First-principles data

Within r2SCAN, Ti3Pd4Zn4 (Immm) is found to have a total magnetic moment per atom of 0.00 μB per atom. BaZnOS (Cmcm) was studied in r2SCAN, where its total magnetic moment per atom equals 0.00 μB per atom. Cr$_{8}$Hf$_{7}$ZrF$_{48}$ (I4/mmm) was studied in r2SCAN+U (remark: the magnetic order is undecided), where its total magnetic moment per atom equals 0.00 μB per atom. VW (Cmmm) was studied in r2SCAN, where its total magnetic moment per atom equals 0.00 μB per atom.